a-Al2O3 surface at a coverage of 7.2 F atoms per nm², band of the Al-F stretch of F bonded to Al (the higher in wavenumber of 2 such; one mode per cell), 1.1 nm² surface cell | rev-vdW-DF2 (remark: not checked against measurements; one small patch, and a learned potential made the glass) | out-of-plane IR intensity per cell: 22 km/mol
Ni(CO)4 adsorbate on the Al/Ni-terminated NiAl(110) slab with a pre-existing Ni adlayer of 22.4 atoms nm⁻², supercell area of 0.94 nm² | rev-vdW-DF2 (remark: the surface itself rearranges; an adsorbed state may be short-lived; it may split as it lands) | d_min(Ni_ads-Ni_surf): 2.45 angstrom | minimum adsorbate–surface C–Ni distance: 1.81 angstrom | minimum adsorbate–surface O–Ni distance: 1.98 angstrom | maximum Ni-C bond length within the adsorbate: 2.17 angstrom | maximum C-O bond length within the adsorbate: 1.25 angstrom
Ru7B3 (space group P63mc, hexagonal), structure optimized with r2SCAN | LAK + Boltzmann transport with a constant relaxation time (remark: the same calculation in r2SCAN missed its lab check on Hall coefficients for a constant mean free path) | low-field ordinary Hall constant at 295 K for a field applied along the a direction (positive if hole-like): 4.02 ×10⁻¹⁰ m³/C | ordinary weak-field Hall coefficient at 295 K with the field along the c axis (negative for electron-like carriers): 10.1 ×10⁻¹⁰ m³/C | ordinary R_H at 295 K (low-field limit, directional average, negative if electron-like): 6.03 ×10⁻¹⁰ m³/C
polar orthorhombic (space group No. 29) Hf0.5Zr0.5O2 co-substituted with La (12.5% of cation sites) and Si (6.25% of cation sites) plus compensating O-site vacancies (3.12% of O sites), fully relaxed, single Hf13Zr13La4Si2O62 SQS | HSE06 (remark: the polar phase is strongly distorted) | mean strain-clamped static permittivity, electronic plus ionic: 24.8 | static dielectric constant along the long a axis at fixed strain: 23.9 | ε_22(0), electronic plus ionic, at fixed strain: 24.0 | static relative permittivity ε_r along the polar c-axis at constant strain: 26.6